Simulation summary

| crystal | symmetry | theory | remark | volume per atom [A^3/atom] |
|---|---|---|---|---|
| PoAlGaS4 | I-4 | rVV10+SOC | - | 24.9 |
| BaCaGe4O10 | P1, No. 1 | rigid-ion Morse (force field) | doubtful | 12.4 |
| CaPtSn2Si | I4mm, No. 107 | HSE06 | - | 22.5 |
| TiNb2Ta2N5 | P3m1, No. 156 | PET-OMAD-S (machine-learned potential) | - | 10.4 |